First-principles data

SrGa₂Se₂S₂ (Cccm, orthorhombic), free carriers (electrons)
functional: HSE06 with spin–orbit coupling
S at carrier concentration 1e+18 cm⁻³ and T = 900 K: -587 uV/K
S at carrier concentration 1e+19 cm⁻³ and T = 900 K: -392 uV/K
S at carrier concentration 1e+20 cm⁻³ and T = 900 K: -216 uV/K
S at carrier concentration 1e+21 cm⁻³ and T = 900 K: -87 uV/K